Computed values

Q: What does PBEsol give for NaBaCdSb [#215]?
A: The bulk modulus B is 24 GPa.